Computed values

Compound & Case & Functional & Remark & Bond dissociation energy at 0 K [eV] \\
\hline
H atom loss from gaseous HONO to form NO$_2$ & parent molecule: nitrous acid & B2GP-PLYP-D3(BJ)//ωB97X-D3(BJ) & not checked against measurements & 3.08 \\
gas-phase dissociation ZnCl(OtBu) → Zn(OtBu) + Cl & - & B2GP-PLYP-D3(BJ)//ωB97X-D3(BJ) & not checked against measurements & 4.44 \\